First-principles data

[MACE-MPA-0 (machine-learned potential)] CuMoO4-III, +1% biaxial strain in the (001) plane: energy relative to the unstrained cell = 1.013 meV/atom, mean in-plane stress, positive in tension = 1.356 GPa
[PET-OMAD-S (machine-learned potential)] Ir2SbAsS2 (space group P2_1, #4), +2.25% shear strain between [100] and [010]: energy relative to the unstrained cell = 2.107 meV/atom, shear stress = 1.785 GPa
[DFT (PBEsol)] Cd4HgZnTe6 (space group P3m1), +3% uniaxial strain along [0001]: energy relative to the unstrained cell = 5.362 meV/atom, uniaxial stress, positive in tension = 1.812 GPa
[DFT (PBEsol)] Hg3Zn4Te7 (space group R3m, #160), -3% biaxial strain in the (0001) plane: energy relative to the unstrained cell = 15.41 meV/atom, mean in-plane stress, positive in tension = -2.681 GPa
[SevenNet-0 (machine-learned potential)] ZrNbCN (space group Pmma, #51), -0.5% biaxial strain in the (001) plane: energy relative to the unstrained cell = 0.831 meV/atom, mean in-plane stress, positive in tension = -2.228 GPa
[r2SCAN meta-GGA] CrCoPt6 (space group P4mm, #99), -2% biaxial strain in the (001) plane (remark: doubtful): energy relative to the unstrained cell = 13.27 meV/atom
[MACE-MPA-0 (machine-learned potential)] PtNi3Ge4 (space group Pm, #6), +4.5% uniaxial strain along [010]: energy relative to the unstrained cell = 6.371 meV/atom, uniaxial stress, positive in tension = 3.350 GPa
[PET-OMat-S (machine-learned potential)] La5PSb4 (space group I4/mmm), +1.2% biaxial strain in the (001) plane: energy relative to the unstrained cell = 3.970 meV/atom, mean in-plane stress, positive in tension = 1.526 GPa
[MACE-MPA-0 (machine-learned potential)] La3YLu2O9 (space group P3m1), +1.5% uniaxial strain along [0001]: energy relative to the unstrained cell = 1.144 meV/atom, uniaxial stress, positive in tension = 1.669 GPa
[optB88-vdW] ordered Zr0.5Ti0.5S2 (space group P2/m, #10), +3% biaxial strain in the (100) plane: energy relative to the unstrained cell = 18.67 meV/atom, mean in-plane stress, positive in tension = 4.438 GPa
[PET-OMat-S (machine-learned potential)] Mg2Zn3S2Se3 (space group Imm2), -1% biaxial strain in the (010) plane: energy relative to the unstrained cell = 1.472 meV/atom, mean in-plane stress, positive in tension = -1.021 GPa
[r2SCAN meta-GGA] Cd4Zn4Se7Te (space group P3m1, #156), +6.75% shear strain between [11-20] and [0001]: energy relative to the unstrained cell = 5.655 meV/atom, shear stress = 1.004 GPa
[rVV10] C24H18N6 (space group P-1), +2.4% biaxial strain in the (010) plane: energy relative to the unstrained cell = 0.558 meV/atom, mean in-plane stress, positive in tension = 0.352 GPa
[r2SCAN meta-GGA] Ba4Ca2SnGeTe8 (space group C2/m, #12), +3% shear strain between [001] and [010]: energy relative to the unstrained cell = 4.003 meV/atom, shear stress = 1.144 GPa
[r²SCAN+D3(BJ)-ATM] Rb2TeSeS4 (space group P1, #1), +2.4% uniaxial strain along [001], other dimensions held: energy relative to the unstrained cell = 1.247 meV/atom, uniaxial stress, positive in tension = 0.528 GPa
[r²SCAN+D3(BJ)] GeAsSe (space group Pnna, #52), +0.75% biaxial strain in the (001) plane: energy relative to the unstrained cell = 0.812 meV/atom, mean in-plane stress, positive in tension = 0.716 GPa
[PET-OMat-S (machine-learned potential)] EuAu (space group Cmcm), +1.6% biaxial strain in the (001) plane: energy relative to the unstrained cell = 2.201 meV/atom, mean in-plane stress, positive in tension = 0.815 GPa
[PET-OMat-S (machine-learned potential)] ordered NiGe0.5Si0.5 (space group P4/nmm, #129), +1.5% biaxial strain in the (001) plane: energy relative to the unstrained cell = 3.885 meV/atom, mean in-plane stress, positive in tension = 3.287 GPa
[GFN1-xTB (tight binding)] Pb3MgSe4 (space group R-3m, #166), +0.75% uniaxial strain along [1-100]: energy relative to the unstrained cell = 0.254 meV/atom, uniaxial stress, positive in tension = 0.434 GPa
[PET-MAD-S 1.6 (machine-learned potential)] high-pressure clinoenstatite (MgSiO3) (space group C2/c), +2% biaxial strain in the (100) plane, other dimensions held: energy relative to the unstrained cell = 7.265 meV/atom, mean in-plane stress, positive in tension = 5.468 GPa
[GFN1-xTB (tight binding)] Pb3SnTe4 (space group C2/m, #12), -1% biaxial strain in the (001) plane: energy relative to the unstrained cell = 2.399 meV/atom, mean in-plane stress, positive in tension = -1.212 GPa
[DFT (PBEsol)] K2HgSiTe4 (space group I-42m), +1.5% uniaxial strain along [001], other dimensions held: energy relative to the unstrained cell = 1.079 meV/atom, uniaxial stress, positive in tension = 0.739 GPa
[MS-B86bl] Sr2Pd4As3Pb (space group P-4m2), -1.5% biaxial strain in the (110) plane (remark: doubtful): energy relative to the unstrained cell = 3.319 meV/atom
[rigid-ion Morse (force field)] Sr5CaO6 (space group C2/m), -2% biaxial strain in the (010) plane: energy relative to the unstrained cell = 6.416 meV/atom, mean in-plane stress, positive in tension = -3.216 GPa
[DFT (PBEsol)] In7P2As3Sb2 (space group R3m, #160), +1.5% uniaxial strain along [0001]: energy relative to the unstrained cell = 1.692 meV/atom, uniaxial stress, positive in tension = 1.259 GPa
[r²SCAN-L] LuGa2Al2 (space group I4/mmm, #139), -1% biaxial strain in the (001) plane: energy relative to the unstrained cell = 1.495 meV/atom, mean in-plane stress, positive in tension = -1.530 GPa
[DFT (PBEsol)] Pb2Zr3O8 (space group C2/m, #12), +1.5% biaxial strain in the (010) plane, other dimensions held: energy relative to the unstrained cell = 3.489 meV/atom, mean in-plane stress, positive in tension = 2.366 GPa
[MACE-MPA-0 (machine-learned potential)] Pb3STeSe (space group C2/m, #12), +2.4% biaxial strain in the (100) plane, other dimensions held: energy relative to the unstrained cell = 8.346 meV/atom, mean in-plane stress, positive in tension = 1.606 GPa
[r2SCAN meta-GGA] FrAgSnCl2F4 (space group C2), -0.8% biaxial strain in the (001) plane: energy relative to the unstrained cell = 0.325 meV/atom, mean in-plane stress, positive in tension = -0.262 GPa
[MACE-MPA-0 (machine-learned potential)] Sc2Pd3Ag (space group P4mm, #99), +2% biaxial strain in the (001) plane, other dimensions held: energy relative to the unstrained cell = 8.703 meV/atom, mean in-plane stress, positive in tension = 3.788 GPa
[DFT (PBEsol)] CaTiF6 (space group Fm-3m, #225), +1% biaxial strain in the (001) plane: energy relative to the unstrained cell = 1.723 meV/atom, mean in-plane stress, positive in tension = 1.576 GPa
[CHGNet 0.3.0 (machine-learned potential)] Li2HgGeS2Se2 (space group Fmm2), +2% biaxial strain in the (001) plane: energy relative to the unstrained cell = 1.081 meV/atom, mean in-plane stress, positive in tension = 0.341 GPa